ωB97X-D3(BJ) gives gaseous SiCl2(NCO) (name: dichloro(isocyanato)silicon) a vibrational zero-point energy of 0.478 eV and a max. harmonic vib. freq. of 2388 cm-1.

PBEsol ΔSCF on r²SCAN geometries gives C on O's site next to Ge on In's site in bixbyite In2O3 (Ia-3) (charge +3, on the In site with 6 O at 2.13 to 2.23 Å, atom: Ge with 2 O at 1.89 to 1.91 Å and 1 C at 1.96 Å, part of the defect) (remark: such values missed their lab check) a Ge 2p BE shift referenced to the germanium-on-indium defect with charge +1 of -0.24 eV.

harmonic transition-state theory on optB88-vdW//rev-vdW-DF2 gives the reaction Mo(CH3C(CH2)(CH3)N)((CH3)3CN)(N(CH3)2)2* → Mo((CH3)3CN)(N(CH3)2)2* + CH3C(CH2)(CH3)N* on Mo(321) (remark: the same calculation in rev-vdW-DF2 missed its lab check on barriers) a log10 of the forward rate coefficient in s⁻¹ at 200 °C of 3.5, a log10 of the forward rate coefficient in s⁻¹ at 300 °C of 5.1, a log10 of the forward rate coefficient in s⁻¹ at 400 °C of 6.3 and a log10 of the reverse reaction rate per site in s⁻¹ at unit coverages and 300 °C of -10.4.

RPBE on r²SCAN+rVV10 geometries gives isolated W atom on a suspended pristine GaSe monolayer (remark: not checked against measurements; the top is a crossing of two electronic states; a trap on the path costs more to leave) a ΔE‡ for passage through the sheet, relative to the landing site of 0.34 eV.

DFT-PBEsol predicts that a single W atom adsorbed on W(211) (remark: the same calculation in r2SCAN+rVV10 missed its lab check on barriers) has an adatom migration barrier for hopping in the most favorable direction of 0.831 eV, an activation energy for adatom hopping in the second easiest direction of 3.234 eV and an energy barrier for the exchange mechanism with a surface atom of 1.838 eV.

transition-state theory on ωB97M-V//r²SCAN+rVV10 predicts that benzaldehyde adsorbed on amorphous SiO2 with a methylated surface, used as a model of SiOCH, having 2.8 Si-CH3 and 1.4 OH per square nanometer (1.45 nm² cell) (remark: not checked against measurements; a lower, reacted state exists; one patch of a glass that a learned potential made; the slab may have a lower form) has an E_a(molecular desorption, 250 °C) in the Arrhenius rate law of 0.78 eV, a 150 °C rate constant for desorption as the intact molecule, as log10(k/s⁻¹) of 8.3, a 250 °C rate constant for desorption as the intact molecule, as log10(k/s⁻¹) of 10.1, a 350 °C rate constant for desorption as the intact molecule, as log10(k/s⁻¹) of 11.3 and a 450 °C rate constant for desorption as the intact molecule, as log10(k/s⁻¹) of 12.1.

ωB97M-V without VV10//ωB97X-D3(BJ) gives gaseous Ir(EtCp)(CO)2 (name: dicarbonyl(ethylcyclopentadienyl)iridium) an electric dipole moment of 3.85 D.

DFT-r2SCAN predicts that an O atom (bonded to 2 In and 1 Ga; 3.93 Å from the defect) at an O vacancy holding one H (charge +1; as H on metal; the missing O was bonded to 1 In and 3 Zn; nearest metals Zn at 1.9 Å, Zn at 1.9 Å, Zn at 2.3 Å, In at 2.4 Å and Ga at 3.6 Å) in amorphous phase of InGaZnO4 (270 K/ps quench) (remark: not checked against measurements; a learned potential made the glass; without the cell's charged background, about 0.2 eV higher per unit of positive charge; with the core hole its sign may differ) has an initial-state contribution to the O 1s binding energy shift from the average over O atoms in the defect-free film of 0.16 eV and an initial-state contribution to the O 1s binding energy shift, referenced to the same atom with no defect present of 0.02 eV.